Q: What does HSE06 ΔSCF on r2SCAN+rVV10 geometries give for a surface Al atom (bonded to 3 N; 2.1 Å below the adsorbate-free surface's top heavy atom) beside intact adsorbed GaMe3 on AlN(0001), with three F for every four top Al atoms (coverage 1.00 per nm²) (remark: its lab check passed, but had no case like this; the slab has an unscreened polarization field; the slab's own field lowers the top's lines by roughly 0.55 eV against the substrate's; its calibration, in a metal, may not carry over; at best metastable, as a reacted form is lower; a bond of the surface opens)?
A: The Al 2p3/2 core-level binding energy (CLBE, from the surface's pre-adsorption vacuum level, aligned to one measured peak) is 80.84 eV.

Q: What does HSE06 ΔSCF on r2SCAN+rVV10 geometries give for a surface Al atom (bonded to 4 O; 2.4 Å below the adsorbate-free surface's top heavy atom) beside intact adsorbed ZnEt2 on pristine surface of amorphous Al₂O₃ (at a coverage of 0.90/nm²) (remark: its lab check passed, but had no case like this; one small patch, and a learned potential made the glass; its calibration, in a metal, may not carry over; at best metastable, as a reacted form is lower; a bond of the surface opens)?
A: The Al 2p3/2 core-level binding energy (CLBE, from the surface's pre-adsorption vacuum level, aligned to one measured peak) is 80.14 eV.